Computed values

amorphous InGaZnO$_{4}$ quenched at 270 K/ps, Zn atom (bonded to 4 O; 2.03 Å from the defect) at an O vacancy (charge +2; the missing O was bonded to 1 In, 1 Ga and 1 Zn; nearest metals Zn at 2.0 Å, In at 2.3 Å, Ga at 2.5 Å, Zn at 3.1 Å and In at 3.3 Å) by DFT-r2SCAN (remark: not checked against measurements; a learned potential made the glass; without the cell's charged background, about 0.2 eV higher per unit of positive charge; with the core hole its sign may differ) => initial-state Zn 1s binding-energy shift (relative to its element's mean in the defect-free film) 0.25 eV, initial-state Zn 1s binding-energy shift (relative to the same atom without the defect) 0.49 eV
non-crystalline SiO$_{2}$ carrying 4.1 Si-CH$_{3}$ moieties per nm², etch step (*O)3Si(CH3) + HF(g) → (*O)2SiF(CH3) + *OH (HF breaking the Si-O back bond), initial d(Si-O) = 1.61, 1.64, 1.66 Å and d(Si-C) = 1.84 Å at the reacting Si, 1.66 Å bond broken, cell area 1.45 nm² by r²SCAN+rVV10 (remark: one patch of a glass that a learned potential made; one site of one small amorphous model) => Si-F distance at the transition state (a bond that the reaction forms) 1.94 Å, O-H distance at the transition state (a bond that the reaction forms) 1.09 Å, F-H distance at the transition state (a bond that the reaction breaks) 1.28 Å, Si-O distance at the transition state (a bond that the reaction breaks) 1.87 Å, lower bound on the transition state's imaginary frequency 491 cm-1